Simulation summary

## MgCaO₂ (space group No. 160), 4 GPa
HSE results
theoretical Eg: 4.76 eV

## CsHg₂GaSe₄ (space group No. 23)
GGA-PBEsol results
average electron effective mass: 0.24 mₑ

## Na₂ScSbS₄ (space group No. 10)
HSE results
theoretical Eg (direct): 2.225 eV

## Cs₃K₂AuSb₂ (space group No. 166), biaxial ε∥ = -1.2%, (0001) plane
r²SCAN results
remark: without LO-TO splitting
maximum zone-center phonon frequency (no LO-TO splitting): 159 cm⁻¹

## Cu₃Co (space group No. 221)
LDA results
magnetic moment: 0.29 μB per atom

## tau-MnAl (space group No. 123), biaxial ε∥ = -2.4%, (110) plane
HSE03 results
N(E) within ~0.2 eV of EF: 0.383 states/eV per atom
near-EF spin polarization: -49.38 %
maximum site-projected spin moment: 3.846 μ_B
observed: unstrained MnAl (τ, P4/mmm): ordered moment = 1.94 μB (for Mn)

## KRhSe₂ (space group No. 166)
PET-OMat-S (machine-learned potential) results
enthalpy of formation: -0.71 eV atom⁻¹

## Cu3Au-type Pt₃In, biaxial ε∥ = -0.8%, (111) plane
HSE results
remark: without LO-TO splitting
maximum zone-center phonon frequency (no LO-TO splitting): 191 cm⁻¹

## WRu₂Ni (space group No. 123)
GGA-PBEsol results
lowest optical-branch frequency at the BZ center (negative for an imaginary mode): 119.1 cm⁻¹

## RbNCO (space group No. 160)
LAK results
theoretical Eg (direct): 4.571 eV

## TaZr₃ (space group No. 25)
PET-OMAD-S (machine-learned potential) results
enthalpy of formation: 0.12 eV atom⁻¹

## Na3ClF2 (space group P-3m1)
B1WC results
remark: without LO-TO splitting
maximum zone-center phonon frequency (no LO-TO splitting): 323 cm⁻¹

## CaAgSeCl (space group No. 166), biaxial ε∥ = +3%, (0001) plane
r2SCAN+D3(BJ) results
strain energy per atom: 7.452 meV atom⁻¹
avg. in-plane stress (+ = tension): 1.477 GPa

## CsK3Ag2As2 (space group Pm)
HLE16 results
ε∞ (isotropic average): 5.120
directionally averaged long-wavelength refractive index: 2.263

## VZn₃ (space group No. 194)
GGA-PBEsol results
enthalpy of formation: 0.02 eV atom⁻¹

## ZrSn₂S₂Se₄ (space group No. 156), +2.4% [0001] uniaxial strain
rVV10 results
theoretical Eg (direct): 0.735 eV

## MgPb₂HgTe₄ (space group No. 10)
PET-OMat-S (machine-learned potential) results
bulk modulus: 40 GPa

## InTe (space group Pnnm)
GGA-PBEsol results
mass per unit volume: 6.713 g/cm³
mean NN distance: 2.861 Å
lattice parameter along the a axis: 4.612 Å
unit cell dimension b: 11.74 Å
lattice parameter c: 4.429 Å
average bond length from Te to its 3 closest atoms: 2.914 Å
observed: InTe (tetragonal, I4/mcm): density = 6.29 g/cm³

## Sc₂AgGa₃ (space group No. 25)
BEEF-vdW results
cell volume per atom: 18.6 Å3/atom

## Y₂RhAuAl₄ (space group No. 38)
MS2 results
remark: doubtful: it includes the strain energy of another functional's geometry
enthalpy of formation: -0.79 eV atom⁻¹

## Cd3Al3Sb3S2O (space group Cm)
HSE results
mixing energy relative to CdAlSbS and CdAlSbO in the R3m structure: 4.102 meV atom⁻¹

## RhPt₂Sn₂ (space group No. 164)
LDA (VWN) results
theoretical Eg: 0.00 eV

## Ta₂CrFe (space group No. 225)
LDA results
lowest optical-branch frequency at the BZ center (negative for an imaginary mode): 173.9 cm⁻¹

## Cd₇S₆Se (space group No. 160)
r2SCAN+D3(BJ) results
enthalpy of formation: -0.83 eV atom⁻¹